Calculated properties

When Ag3(SeO4)F [P-43m] is calculated with DFT (r2SCAN), the Ag-projected mean phonon frequency is 69 cm-1, the Se-projected mean phonon frequency is 321 cm-1, the O-projected mean phonon frequency is 412 cm-1 and the F-projected mean phonon frequency is 180 cm-1.